DFT results

According to r2SCAN+rVV10, the reaction Hf(MeCp)2Me(OMe) → C14H19HfO* + H* (by C-H scission; Hf(MeCp)2Me(OMe) = methoxo(methyl)bis(methylcyclopentadienyl)hafnium) at a full inhibitor layer of butanethiol (bound by BuSH → C4H9S* + ½ H2; 6.1 per nm²) on W(110) (clean surface) (slab cell with a surface area of 1.48 nm²) (remark: not checked against measurements; from a constrained structure, not a true saddle) has a transition-state energy (relative to the separated reactants) of 6.84 eV, an activation barrier (from the adsorbed state) of 7.41 eV and a shift of the transition-state energy by the inhibitor (inhibited less uninhibited surface, each at its best site) of 9.78 eV. At the RPBE//r2SCAN+rVV10 level, the reaction CH3S* + H2 → MeSH + H* at a full inhibitor layer of methanethiol (bound by MeSH → CH3S* + ½ H2; 6.3 per nm²) on bare Ru(0001) (1.57 nm² cell) (remark: r2SCAN+rVV10 missed its lab check on layers' densities and losses) shows an activation barrier (from the adsorbed state) of 0.81 eV, a transition-state energy (relative to the separated reactants) of 0.95 eV, a largest barrier from a minimum on the path itself of 0.89 eV, a reaction energy (from the separated reactants to the adsorbed products) of 0.68 eV, a reaction energy (from the separated reactants to the separated products) of 0.38 eV and a desorption energy of the gaseous product of -0.30 eV. At the transition-state theory on rev-vdW-DF2//r2SCAN+rVV10 level, the reaction F* + HfCl4 → Cl* + HfFCl3 at a full inhibitor layer of aniline (bound by aniline → aniline*; 3.3 per nm²) on a-HfO$_2$ (F coverage: 6.7 nm⁻²) (10 Pa gas pressure, 1.19 nm² cell) (remark: not checked against measurements; from a constrained structure, not a true saddle; one patch of a glass that a learned potential made; the slab has a lower form; the top may be a constrained point on the way into the layer; with estimated vibrations) shows a log10 of the net rate per site in s⁻¹, ignoring competing reactions (150 °C) of -4.5, a log10 of the net rate per site in s⁻¹, ignoring competing reactions (250 °C) of -3.8 and a log10 of the net rate per site in s⁻¹, ignoring competing reactions (350 °C) of -3.4. According to transition-state theory on HSE06-D3(BJ)//r2SCAN+rVV10, tetrakis(ethylmethylamido)hafnium adsorbed on a-SiO$_2$ surface terminated by 4.1 Si-CH$_3$ nm⁻² (10 Pa gas pressure, 1.45 nm² cell) (remark: not checked against measurements; one patch of a glass that a learned potential made; the slab may have a lower form) has a log10 of the equilibrium fractional coverage by the intact molecule, ignoring reactions (250 °C) of -6.4.